HSE06+SOC predicts that hole transport in BaTi4O9 in Pmmn (remark: The holes are so heavy that they may hop rather than move in bands, which the calculation assumes) has a Seebeck coefficient at 300 K (doping 1e+18 per cm³) of 754 μV/K, a Seebeck coefficient at 300 K (doping 1e+19 per cm³) of 556 μV/K, a Seebeck coefficient at 300 K (doping 1e+20 per cm³) of 360 μV/K and a Seebeck coefficient at 300 K (doping 1e+21 per cm³) of 178 μV/K.
DFT-r2SCAN gives NbRhSn in F-43m (at 600 K) a lattice thermal conductivity of 8.6 W/(m K), an isotopically pure lattice thermal conductivity of 8.7 W/(m K), a lattice thermal conductivity in 100 nm grains of 5.6 W/(m K), a lattice thermal diffusivity of 4.1 mm²/s, an isochoric heat capacity of 2.09 MJ/(m³ K) and a heat capacity weighted anharmonic linewidth percent of frequency of 1.0.
DFT-r2SCAN predicts that α-SbO2 (temperature: 600 K) has a cubic forces at classical thermal displacements percent of harmonic of 19, a four phonon percent of heat carrying phonons scattering of 11 and a tunnelling percent of conductivity of 21.
r2SCAN+SOC predicts that hole transport in Hg2CdS3 in Cmc21 (remark: The undoped crystal's own electrons and holes change the coefficient by 10 μV/K or more up to 10¹⁸ per cm³ at 600 K and up to 10¹⁹ at 900 K, and the second set's often at heavier doping and lower temperature too. Those values, of which some even have their sign reversed, hang on the gap, and on giving electrons and holes the same relaxation time. r2SCAN usually makes a gap too narrow. HSE06 gives these bands a gap of 1.02 eV) has a Seebeck coefficient at 300 K (doping 1e+18 per cm³) of 534 μV/K, a Seebeck coefficient at 300 K (doping 1e+19 per cm³) of 341 μV/K, a Seebeck coefficient at 300 K (doping 1e+20 per cm³) of 171 μV/K and a Seebeck coefficient at 300 K (doping 1e+21 per cm³) of 58 μV/K.